DFT results

- SrAg2F6 (space group Cmcm, orthorhombic): r2SCAN magnetic moment 0.00 μB/atom